DFT results

1. PbSn<sub>4</sub>O<sub>9</sub> [C2]: HSE average distance from the Sn site to its first coordination shell 2.001 Å
2. Ge3Sn3C2 [Cm]: r²SCAN average distance from the Sn site to its first coordination shell 2.246 Å
3. Sn<sub>2</sub>Si<sub>3</sub>C<sub>3</sub> [Pm]: r²SCAN average distance from the Sn site to its first coordination shell 2.574 Å
4. Sn<sub>5</sub>C<sub>4</sub>Ge [Cm]: r²SCAN average distance from the Sn site to its first coordination shell 2.222 Å